Calculated properties

Calculations on a Ga atom (bonded to 5 O; 3.37 Å from the defect) at an O vacancy holding two H (charge +2; as one H on metal and a hydroxyl; the missing O was bonded to 3 In and 1 Zn; nearest metals In at 2.0 Å, In at 2.3 Å, In at 2.4 Å, Zn at 2.4 Å and Zn at 3.0 Å) in amorphous InGaZnO4 with r²SCAN (remark: not checked against measurements; a learned potential made the glass; without the cell's charged background, about 0.2 eV higher per unit of positive charge; with the core hole its sign may differ) yield an initial-state contribution to the Ga 1s binding energy shift from the average over Ga atoms in the defect-free film of 0.57 eV and an initial-state Ga 1s core-level binding energy shift relative to the same atom in the defect-free structure of 0.28 eV.